Calculated properties

Q: What does r2SCAN on HSE06 geometries give for interstitial Fe in wurtzite GaN (charge +1, spin 3/2, about C3v symmetry, nucleus: Ga with 4 N at 1.94 to 1.97 Å, 4.06 Å from the atom with the most spin, mean of 3 alike)?
A: The e²qQ/h for ⁶⁹Ga is 7.47 MHz and the net spin within the atom's Voronoi cell is 0.006 electrons.